InGaAlAs3 (Fdd2); DFT-PBEsol; density: 4.921 g/cm³; mean distance to the nearest neighbour: 2.485 Å; lattice constant a: 8.219 Å; lattice constant b: 24.66 Å; lattice constant c: 11.62 Å
hexagonal BiCd$_{3}$SbAs$_{2}$ (P$\bar{6}$m2); DFT-r2SCAN; density: 5.696 g/cm³; mean distance to the nearest neighbour: 2.711 Å; lattice constant a: 4.944 Å; lattice constant c: 11.26 Å; mean distance from the Sb site to its 5 nearest neighbours: 2.907 Å